First-principles data

At the r2SCAN+rVV10 level, a loss peak (mostly the O-H stretch of hydrogen-bonded OH bonded to two Al; the lower in wavenumber of 2 such) in the infrared difference spectrum (after less before, reacting groups only, field normal to the surface, 20 cm-1 line width) of the step O-SiMe3* + ZnEt2 → O-ZnEt* + SiMe3Et (earlier: SiMe3(NMe2) binds at O-H and loses NMe2 as HNMe2) on hydroxylated α-Al2O3(0001), with 15.3 bridging OH per nm² (1.4 nm² cell) (remark: not checked against measurements; the product may have lower forms) shows an IR int. loss (normalized per cell, height-matched single line) of 4.0 km/mol. According to r2SCAN+rVV10, a loss peak (mostly the O-H stretch of hydrogen-bonded OH bonded to Hf) in the infrared difference spectrum (after less before, reacting groups only, field normal to the surface, 20 cm-1 line width) of the step O-H* + HfCl4 → O-HfCl3* + HCl on amorphous HfO2 with 6.7 OH/nm² (1.2 nm² cell) (remark: not checked against measurements; one small patch, and a learned potential made the glass; the product may have lower forms) has an IR int. loss (normalized per cell, height-matched single line) of 35 km/mol. At the r2SCAN+rVV10 level, a loss peak (mostly the O-H stretch of hydrogen-bonded OH bonded to Si) in the infrared difference spectrum (after less before, reacting groups only, field normal to the surface, 20 cm-1 line width) of the step O-H* + SiMe3(OMe) → O-SiMe2(OMe)* + CH4 on amorphous SiO2 with 4.1 OH/nm² (1.5 nm² cell) (remark: not checked against measurements; one small patch, and a learned potential made the glass; the product may have lower forms) shows an IR int. loss (normalized per cell, height-matched single line) of 30 km/mol. According to r2SCAN+rVV10, a loss peak (mostly the scissor of NH2 bonded to Si) in the infrared difference spectrum (after less before, reacting groups only, field normal to the surface, 20 cm-1 line width) of the step N-H* + Si(nPr)(OMe)3 → N-Si(nPr)(OMe)2* + MeOH on β-Si3N4(0001) with 6.0 NH2 and 6.0 NH per nm² (1.5 nm² cell) (remark: not checked against measurements; the product may have lower forms) has an IR int. loss (normalized per cell, height-matched single line) of 67 km/mol. At the r2SCAN+rVV10 level, a loss peak (mostly the Si-H stretch of SiH bonded to three Si) in the infrared difference spectrum (after less before, reacting groups only, field normal to the surface, 20 cm-1 line width) of the step GaCl3(g) → GaCl2* + Cl* (at two bonded surface atoms (bare Si and bare Si)) on H-terminated Si(110) (apart from the reaction site) (1.3 nm² cell) (remark: not checked against measurements; the product may have lower forms) shows an IR int. loss (normalized per cell, height-matched single line) of 27 km/mol. At the r2SCAN+rVV10 level, a loss peak (mostly the symmetric C-H stretch of CH3 bonded to N) in the infrared difference spectrum (after less before, reacting groups only, field normal to the surface, 20 cm-1 line width) of the step SiMe3* → SiMe2* + Me* (earlier: SiMe3(NMe2) dissociates at its bond to NMe2) on adsorbate-free Al(111) (1.1 nm² cell) (remark: not checked against measurements; the product may have lower forms) shows an IR int. loss (normalized per cell, height-matched single line) of 2.9 km/mol. At the r2SCAN+rVV10 level, a loss peak (mostly the antisymmetric deformation of CH3 bonded to N) in the infrared difference spectrum (after less before, reacting groups only, field normal to the surface, 20 cm-1 line width) of the step NMe2* → MeN=CH2* + H* (earlier: NMe2 is adsorbed alone) on bare Mo(110) (1.1 nm² cell) (remark: not checked against measurements; the product may have lower forms) shows an IR int. loss (normalized per cell, height-matched single line) of 7.9 km/mol. According to r2SCAN+rVV10, a loss peak (mostly the O-H stretch of OH bonded to two Zr) in the infrared difference spectrum (after less before, reacting groups only, field normal to the surface, 20 cm-1 line width) of the step O-H* + MoO2Cl2 → O-MoO2Cl* + HCl on hydroxylated monoclinic ZrO2(001), with 7.5 bridging OH per nm² (1.1 nm² cell) (remark: not checked against measurements; the product may have lower forms) has an IR int. loss (normalized per cell, height-matched single line) of 27 km/mol.